Calculations on an isolated Al adatom at the B-type step (triangular microfacet) on Au(111) with transition-state theory on r2SCAN+rVV10 (remark: this method missed its lab check on barriers; the adatom is metastable, as it's lower once it enters or rearranges the surface; a lower route may have been missed) yield a ledge-diffusion hop rate per path along the step bottom at 25 °C of 2.7e+09 s⁻¹, a ledge-diffusion hop rate per path along the step bottom at 100 °C of 1.1e+10 s⁻¹, a ledge-diffusion hop rate per path along the step bottom at 250 °C of 5.9e+10 s⁻¹ and a ledge-diffusion hop rate per path along the step bottom at 400 °C of 1.5e+11 s⁻¹. With LAK on r2SCAN geometries, we obtain for an H atom (of a hydroxyl; nearest O at 0.977 and 1.93 Å; its O has Zn at 2.03 Å (which has 5 O), Zn at 2.19 Å (3 O), Zn at 2.19 Å (5 O)) at interstitial H (charge -1; as a hydroxyl; nearest metals Zn at 2.5 Å, Zn at 2.6 Å, Zn at 2.7 Å, Zn at 2.7 Å and Zn at 2.8 Å) in In-Zn-O in the amorphous phase (In:Zn at. ratio 1:3) (remark: such values missed their lab check, which had only other elements; a learned potential made the glass; it may ionize in a larger cell; metals trap two of the electrons, and in HSE06 such forms are almost never as stable as charge +1; includes a lasting rearrangement of the glass) a quadrupolar coupling C_Q(²H) of 0.257 MHz and a ηQ of 0.05. Calculations on thermal ALD of CoAl on Al/Co-terminated CoAl(110) from Co(tmeda)Cl2, then Al(CH3)2Cl, then H2 (doses: 10 Pa for 2 s then 100 Pa for 10 s then 100 Pa for 10 s, with 5 s purges, tmeda: tetramethylethylenediamine) with a mean-field microkinetic model on rev-vdW-DF2 (worse than guessing on published processes) (remark: this model missed its lab check; the model has no sink for the precursor's carbon, so any that stays limits growth; self-limited growth, with solid AlN favoured) yield a net Al atom uptake per ALD cycle at 200 °C of 0.27 atoms/nm², a net Co atom uptake per ALD cycle at 200 °C of 0.27 atoms/nm², a net Al atom uptake per ALD cycle at 300 °C of 2.2 atoms/nm² and a net Co atom uptake per ALD cycle at 300 °C of 2.2 atoms/nm². Calculations on the reaction MoO2(acac)2* → MoO(acac)2* + O* on Mo(110) precovered with 4.6 H per nm² (1.75 nm² cell, acac: acetylacetonate) with rev-vdW-DF2 (remark: this method missed its lab check on clean surfaces' barriers; an adsorbed state may be short-lived) yield a forward barrier Ea,fwd, referenced to the adsorbed reactant of 0.25 eV. Calculations on the product complex of the gas-phase protolysis Ir(MeCp)(chd) + HBr → Ir(chd)Br + MeCpH (singlet; MeCpH: 1-methylcyclopentadiene, chd: 1,3-cyclohexadiene) with ωB97M-V//ωB97X-D3(BJ) (remark: not checked against measurements) yield a H − H(separated reactants) at 298 K of -42.1 kJ mol⁻¹. Calculations on antipolar orthorhombic Pbca HfO2 with a terbium cation fraction of 18.8% and a compensating oxygen-vacancy concentration of 4.69% of O sites (zero pressure, one Hf26Tb6O61 SQS) with r2SCAN+rVV10 (remark: a more distorted form of the stress-free antipolar phase is lower) yield a Bader charge of Tb (average) of 2.20 e, a Bader charge of Hf (average) of 2.72 e and a Bader charge of O (average) of -1.37 e. Calculations on a shorted metal/AlN/metal structure ((0001)-oriented wurtzite film, Ru(0001) electrodes) (8 cation planes thick, hcp Ru strained to fit the film, abrupt single-domain model, with 2/3 N added for each outermost cation at its top interface, polarized toward the top interface) with r2SCAN+rVV10 (remark: not checked against measurements; sensitive to the k-mesh in the reference capacitor) yield a top-contact Schottky barrier for electrons minus that of the stoichiometric contact of -0.18 eV. With r2SCAN on r2SCAN+rVV10 geometries, we obtain for a surface Ge atom (bonded to 3 Ge, and to C of the adsorbate; 0.4 Å below the adsorbate-free surface's top heavy atom; one of 2 alike) beside the adsorbed product of the step InMe2* → InMe* + Me* (earlier: InMe3 dissociates at its bond to Me) on bare Ge(100) p(2×2) surface with tilted dimers (at a coverage of 0.78/nm²) (remark: the product may have lower forms) an initial-state Bader charge of Ge (no core hole) of 0.39 e, a Bader charge of Ge with the core hole (hole charge included) of 0.07 e and a spread of the Ge 3d5/2 initial-state shifts across like atoms (highest minus lowest) of 0.16 eV. Calculations on an O atom (neighbours Ga at 1.86 Å (which has 4 O), Ga at 1.89 Å (4 O), In at 2.17 Å (6 O)) in In-Ga-O in the amorphous phase (In:Ga at. ratio 1:2) (quenched sample no. 7, free of defects, convolved with a 1 eV broadening function, energies calibrated on the observed peak of ZnO) with r2SCAN with half a core hole (remark: such values missed their lab check; a learned potential made the glass) yield an E_onset (O K-edge, σ = 0.25 Mb) of 532.66 eV, a centre of gravity of the oxygen K-edge X-ray absorption spectrum over 528–548 eV of 539.02 eV, an E_peak (O K-edge XAS, peak 1 of 2) of 534.8 eV and an absorption peak position E_peak at the O K edge (peak 2 of 2) of 539.3 eV. With r²SCAN, we obtain for Ru migration by the vacancy mechanism in IrAl in Pm-3m (on Ir's site, paired with a vacancy of Ir) (remark: not checked against measurements; the ideal crystal is unstable in this method; an upper bound; activation energies built on it missed their lab check) a barrier to long-range 3D migration of 5.30 eV and a highest transition-state energy among the impurity hops, referenced to the ground-state impurity–vacancy complex of 5.29 eV. Calculations on tin-site erbium in O4SnZn2 in P4122 (best-case growth conditions for incorporation, μ_Er = -8.26 eV and μ_Sn = -3.41 eV with the elemental standard states as zero) with r2SCAN with HSE06 band edges (remark: the guest's 4f shell is frozen; not checked against measurements) yield a formation energy (charge +1, Fermi level at VBM) of 2.45 eV, a formation energy (charge -1, Fermi level at VBM) of 3.79 eV and a defect formation energy with EF halfway between the VBM and CBM of 2.16 eV. With r2SCAN + Kubo-Greenwood on PBEsol geometries, we obtain for randomly distributed Co_Si substitutional defects in Co2Si in Pnma (9% of Si sites or 3.1 defects per 100 total sites, initial magnetic moments parallel, no phonons, isotropic average) (remark: the extrapolation to zero broadening is over 20% unsure; may be somewhat high, as the method gives the perfect crystal a resistivity too; unreliable and perhaps mostly an artifact, as the method gives even the perfect crystal a sizable resistivity; the host has few or slow carriers, so it may be off severalfold; functionals differ widely on it; any ferromagnetism of this host is weak, and may not be real; this functional tends to overestimate metals' moments) a ρ0↑ (↑ = spin parallel to the starting moments) of 74 μΩ-cm and a ρ0↓ (↓ = spin antiparallel to the starting moments) of 250 μΩ-cm. Calculations on an O atom (bonded to 3 In; 3.64 Å from the defect) at an O vacancy holding one H (charge +1; as H on metal; the missing O was bonded to 3 In; nearest metals In at 2.0 Å, In at 2.3 Å, In at 3.4 Å, In at 3.6 Å and In at 3.8 Å) in In-Zn-O in the amorphous phase (In:Zn at. ratio 2:1) with LAK on r2SCAN geometries (remark: such values missed their lab check; a learned potential made the glass) yield a ¹⁷O NMR quadrupolar coupling parameter C_Q of 4.70 MHz. Calculations on lattice diffusion of Zn in Cu with PBEsol (remark: the same calculation in r2SCAN missed its lab check) yield an energy of Zn in the substitutional position above its ground-state configuration there of 0.00 eV and a ΔE(Zn_Cu–V_Cu) vs. the lowest-energy Zn configuration there of 1.19 eV. With r²SCAN, we obtain for diffusion of the pair of substitutional Sb and a vacancy on Si sites along the (110) twin boundary in MnP-type NiSi (remark: not checked against measurements) a segregation energy referenced to the identical defect in bulk NiSi (negative values favor segregation) of -0.89 eV. With r²SCAN, we obtain for zinc blende ZnO with Na on 16.7% of the cation sites and Y on 16.7% of the cation sites (stress-free, one quasi-random Zn32Na8Y8O48 cell) (remark: not checked against measurements) a total energy relative to the wurtzite structure of 31.2 meV per formula unit. Calculations on Pd 6-atom cluster supported on TiN(111) with a complete O layer occupying the next layer of N sites (lowest total energy among the structures sampled, no cluster-surface reaction) with RPBE (remark: the same calculation in r2SCAN+rVV10 missed its lab check; the program warned about an electronic state; this method wrongly makes the bulk metal magnetic; an idealized termination) yield an E_f/atom, referenced to the bulk metal of 1.34 eV. With RPBE, we obtain for Si dangling bond back-bonded to two Si and one O near the HfO2/Si(001) interface (0.4 Å into the Si from interface 1, the upper (001) face of Si against HfO2, total charge 0, reaction: Si-H + H′2 → Si-H′ + HH′) (remark: one path at one site in one model; the same calculation in HSE06 missed its lab check) an initial state (IS) energy with the noninteracting neutral passivated defect and H2 gas molecule as the reference of 0.54 eV and an E(TS) w.r.t. isolated passivated site (q = 0) + gas-phase H2 of 2.50 eV. Calculations on an O atom (bonded to 4 In; 3.70 Å from the defect) at an O vacancy holding one H (charge +1; as H on metal; the missing O was bonded to 3 In and 1 Ga; nearest metals In at 2.1 Å, Ga at 2.2 Å, In at 2.2 Å, In at 2.5 Å and In at 3.4 Å) in In-Ga-O in the amorphous phase (In:Ga at. ratio 3:1) with HSE06 on r2SCAN geometries (remark: such values missed their lab check; a learned potential made the glass) yield a ¹⁷O NMR quadrupolar coupling parameter C_Q of -1.80 MHz. With r²SCAN, we obtain for an additional F atom in a-Ta50N32O18 (model-averaged, top saddle of the lowest-energy percolating diffusion path) (remark: a learned potential made the glass) a distance from F to the nearest host atom of 2.04 Å and a F coordination number of 4. With HISS, we obtain for the complex formed by hafnium-site strontium and an oxygen vacancy defect in m-HfO2 (3-fold Hf-coordinated O site, mean distance 2.08 Å, total magnetic moment 1 μB for q = +1 and 0 μB for q = 0) (remark: one charge is never the lowest (negative U); such values missed their lab check) an effective phonon energy ħΩ in charge state +1, along the +1/0 configuration coordinate of 28 meV, a structural relaxation energy of the q = 0 state from the atomic positions of the q = +1 state of 1.49 eV, a HR factor, q = 0, starting at the q = +1 geometry of 44, an effective phonon energy ħΩ in charge state 0, along the +1/0 configuration coordinate of 30 meV and a full width at half maximum of the emission band at 0 K for electron capture at charge +1 of 0.56 eV. Calculations on the conversion of adsorbed CH3OH to adsorbed CH3O plus adsorbed hydrogen on Ru(10-15) covered beforehand by 1.2 DMPD per nm² (1.69 nm² cell, dmpd: 2,4-dimethylpentadienyl) with harmonic transition-state theory on r2SCAN+rVV10//rev-vdW-DF2 (remark: the same calculation in rev-vdW-DF2 missed its lab check on clean surfaces' barriers; any barrier to entering the layer is left out) yield a decadic logarithm of the reactive sticking coefficient at 300 °C in the absence of blocking by the layer of 0.0. With RPBE//rev-vdW-DF2, we obtain for the reaction Rh(MeCp)(chd)* → Rh(cyclo[CH2CHCHCHCHCH])(MeCp)* + H* on Rh(111) precovered with 10.2 H per nm² (1.57 nm² cell, chd: 1,3-cyclohexadiene) a transition-state destabilisation relative to the clean surface, both energies referenced to the gas (positive = less stable) of 0.20 eV. Calculations on an ordered monolayer of the carboxylic acid C13H23F3O2 (R-COOH → RCOO* + ½ H2, R = 12,12,12-trifluorododecyl) on pristine Ag(111) (areal density 3.47 nm⁻², 1-molecule supercell) with BEEF-vdW on rev-vdW-DF2 geometries (remark: this kind of calculation missed its lab check; such changes were mostly too negative) yield a work function shift relative to the uncoated surface of 0.63 eV. Calculations on interstitial H near the Si(111)/Si3N4 interface (a-Si3N4 at 3.1 Å from interface 2, q = +1 with 2 bonded Si, q = -1 with 1 bonded Si, Fermi level at EV(Si), against gas-phase H2 molecules) with HSE06 (remark: one site in one model; includes a wider rearrangement of the stack; not converged with the cell's size; not checked against measurements) yield a defect formation energy in charge state +1 of -2.43 eV. With HSE06, we obtain for the complex formed by gallium-site zinc and lithium in an interstitial position in monoclinic Ga2O3 (lowest-energy configuration for each charge state) (remark: the supercell may bias an open shell's anisotropy; not checked against measurements) a Fermi level above EV at which the stable charge state changes between +2 and +1, for a hydrostatic volume change of -1.5% of 0.323 eV, a Fermi level above EV at which the stable charge state changes between +2 and +1, for a hydrostatic volume change of +1.5% of 0.448 eV, a Fermi level above EV at which the stable charge state changes between +2 and +1, with +2% biaxial strain in the (001) plane of 0.344 eV, a (+2/+1) charge transition level above the VBM at -1% strain under uniaxial stress along [100] of 0.381 eV and a (+2/+1) charge transition level above the VBM at +1% strain under uniaxial stress along [100] of 0.393 eV. Calculations on O at the Σ5 (310)[001] symmetric tilt grain boundary in fcc Ir (1.07 solute atoms per nm²) with r²SCAN (remark: this method missed its lab check) yield a strongest-binding-site segregation energy, relative to the most stable site in bulk Ir (negative if bound) of -1.51 eV. With r2SCAN with HSE06 band edges, we obtain for yttrium-site potassium in trigonal FOY (remark: the host's gap may be too narrow; the carriers probably lie mostly on the host's atoms) a (1+/1-) transition level above the valence band of 1.26 eV, a (1+/1-) transition level below the conduction band of 5.38 eV, a (1-/2-) double acceptor level above the valence band of 1.58 eV and a (1-/2-) double acceptor level below the conduction band of 5.06 eV. Calculations on the vapor-phase ligand metathesis of AlH2F with SiH4 giving AlH3 and SiH3F with PW6B95-D3(BJ)//ωB97X-D3(BJ) (remark: not checked against measurements; the saddle lies below the separated products) yield an enthalpic barrier at 298 K from infinitely separated reactants along the singlet reaction path of 44.4 kJ mol⁻¹. With r2SCAN+rVV10, we obtain for a shorted capacitor of polar (Pca21) Hf0.5Zr0.5O2 (001) between Zr(0001) electrodes (8 cation planes thick, ordered alloy, hcp Zr strained to fit the film, abrupt single-domain model, polarization counted from cubic fluorite) (remark: not checked against measurements; the electrode is strained by up to 6.6%; an electrode reconstructed) an electric field in the film perpendicular to the interfaces (positive in the polarisation direction) of 3.4 MV/cm. Calculations on the complex formed by silicon-site arsenic and oxygen-site carbon in alpha-quartz O2Si (total magnetic moment 2 μB for q = +3 and 1 μB for q = +2, metastable configuration at q = +2) with HSE06 (remark: it has rearranged away from the named sites; one charge is never the lowest (negative U); the same atoms are lower as another defect; the spin is unsure; the pair isn't bound at some charges; an unsure charge correction; such values missed their lab check) yield a structural relaxation energy of the q = +3 state from the atomic positions of the q = +2 state of 1.33 eV, a HR factor, q = +3, starting at the q = +2 geometry of 47, an effective phonon energy ħΩ in charge state +3, along the +3/+2 configuration coordinate of 23 meV, a structural relaxation energy of the q = +2 state from the atomic positions of the q = +3 state of 1.63 eV, a HR factor, q = +2, starting at the q = +3 geometry of 46 and an effective phonon energy ħΩ in charge state +2, along the +3/+2 configuration coordinate of 30 meV. With HISS, we obtain for an O-vacancy defect near the HfO2(100) (orthorhombic)/Al2O3 (amorphous) interface (5.9 Å into the orthorhombic HfO2 from interface 1, at a site bonded to 3 Hf, Fermi level at the VBM of orthorhombic HfO2, against O2 molecules) (remark: one site in one model; the defect moves or rebonds away from this site; not checked against measurements) a defect formation energy in charge state +2 of -3.85 eV.